Simulation summary

the reaction CCOH* → CCO* + H* on Ru(10-11)
functional: RPBE//rev-vdW-DF2
remark: not checked against measurements
reaction energy relative to isolated adsorbed species, without coadsorbate interactions: -0.74 eV

SiF$_{2}$N(CH$_{3}$)$_{2}$/MoSi$_{2}$(10-11) (hexagonal phase, Si termination)
functional: r²SCAN+rVV10//rev-vdW-DF2
remark: the same calculation in rev-vdW-DF2 missed its lab check
formation energy with respect to gaseous CH$_{4}$, NH$_{3}$, SiH$_{4}$, HF and H$_{2}$: -2.60 eV

monoclinic hafnium(IV) oxide, ($\mathrm{F_{O}}$ + $\mathrm{F_{i}}$) complex, charge -1, spin 1/2, on the O site with 3 Hf at a mean 2.08 Å, about C1 symmetry, nucleus: F with 3 Hf at 2.18 to 2.30 Å, 1 F at 2.23 Å and 1 O at 2.39 Å, part of the defect, 2.3 Å from the atom with the most spin
functional: PBEsol on HSE06 geometries
atomic spin population (Voronoi partitioning): 0.007 electrons

CoCl2 adsorbed on Co/Si-terminated CoSi2(110)
functional: rev-vdW-DF2
adsorption-induced change in zero-point energy: 0.05 eV
net QTAIM charge on the adsorbate: -0.83 e
work function change upon adsorption at one adsorbate per 1.21 nm²: 0.28 eV
top harmonic vibrational frequency of the adsorbed species: 390 cm⁻¹

the gas-phase reaction Al(N(CH3)2)2(CH3) → Al(N(CH3)2)(CH3) + N(CH3)2
functional: r²SCAN-D4//PBE0-D3(BJ)
remark: not checked against measurements
molar enthalpy of reaction at 298 K: 349.9 kJ mol⁻¹

(101) face of α-cristobalite (SiO$_{2}$) bearing 4.9 NH$_{2}$ groups per square nanometer, reaction NH2* + aniline → NHPh* + NH3, lateral cell area: 1.63 nm²
functional: optB88-vdW//r²SCAN+rVV10
remark: r2SCAN+rVV10 missed its lab check on barriers; the slab has a lower form; the surface is metastable, as it has a lower form
activation energy E$_{a}$ referenced to the adsorbed state: 1.53 eV
ΔE$_{TS}$ (vs. separated reactants): 0.71 eV

zinc- and zirconium-codoped wurtzite AlN, with 8.33% and 8.33% of cation sites occupied, respectively, (0001) film, +1% biaxial strain, one Al$_{40}$Zn$_{4}$Zr$_{4}$N$_{48}$ SQS
functional: LDA
remark: the same calculation in r2SCAN+rVV10 missed its lab check
k$_{t}$^2: 13.2 %

amorphous GaZnO_x (Ga/Zn = 1/2), O atom (neighbours Ga at 1.81 Å (which has 3 O), Zn at 1.99 Å (5 O), Zn at 2.03 Å (3 O), Zn at 2.11 Å (4 O); 2.68 Å from the defect) at an O vacancy holding one H (charge 0; as H on metal; the missing O was bonded to 2 Ga and 1 Zn; nearest metals Zn at 1.6 Å, Ga at 1.8 Å, Zn at 3.0 Å, Ga at 3.0 Å and Zn at 3.4 Å)
functional: HSE06 on r²SCAN geometries
remark: not checked against measurements; a learned potential made the glass; this form is never the stable one in HSE06
¹⁷O a$_{iso}$: -33.8 MHz
¹⁷O hyperfine principal value (smallest in magnitude): -19.3 MHz
intermediate-magnitude principal value of the ¹⁷O hyperfine tensor: -19.4 MHz
principal value of A(¹⁷O) with the largest magnitude: -62.8 MHz

a Wulff-shaped particle of tetragonal (P42/nmc) ZrO2, bare, from bulk and surface energies alone
functional: PBEsol on r²SCAN+rVV10 geometries
remark: the same calculation in r2SCAN+rVV10 missed its lab check; rough under about 2 nm
equivalent sphere diameter below which it is more stable than the monoclinic (P21/c) phase (at that phase's density): 0.63 nm

cyclo[CH(O)CHCHCHCHCH]* decomposition to C$_{6}$H$_{6}$* and adsorbed atomic oxygen on the (321) surface of molybdenum
functional: r²SCAN+rVV10//rev-vdW-DF2
remark: not checked against measurements
reaction energy relative to isolated adsorbed species, without coadsorbate interactions: -1.66 eV

amorphous Si$_{3}$N$_{4}$ surface with 4.3 NH$_{2}$ nm⁻² and 4.3 NH nm⁻², tricarbonyl(trimethylenemethane)ruthenium adsorbed on a full inhibitor layer of trichloro(propyl)silane (bound by Si(nPr)Cl3 + H* → SiC3H7Cl2* + HCl; 2.6 per nm²), less one molecule per cell,, lateral cell area: 1.16 nm²
functional: transition-state theory on HSE06-D3(BJ)//r²SCAN+rVV10
remark: not checked against measurements; one patch of a glass that a learned potential made; the slab has a lower form; with estimated vibrations
lg(k$_{des}$/s⁻¹), molecular desorption, T = 150 °C: 12.5

Cu substituting for Al at the coincidence interface of Al-terminated θ-CuAl2(001) with O-terminated α-quartz SiO2(0001), antisite areal density 1/1.08 nm⁻², 3:5 coincidence-site supercell, twisted by 15°, with 3.5% and -0.4% strain on SiO$_{2}$
functional: r2SCAN
remark: this method missed its lab check; an idealized interface, with no sites tried inside the SiO2; the partner has distorted; a lower structure may exist; the conductor would break within itself first; the fracture surfaces are metastable; the bare oxygen-rich face may have a lower form
ΔW$_{sep}$ per antisite (Rice–Wang), antisite on the CuAl$_{2}$ fracture surface, negative if embrittling: 0.21 eV
ΔW$_{sep}$, antisite on the CuAl$_{2}$ fracture surface, per unit area: 0.03 J m⁻²